DFT results

| Formula | Space group | Theory | Highest spin moment of any atom [μ_B] |
|---|---|---|---|
| Cr1 H6 Li1 Rb2 | P-3m1, #164 | HSE06 hybrid DFT | 2.986 |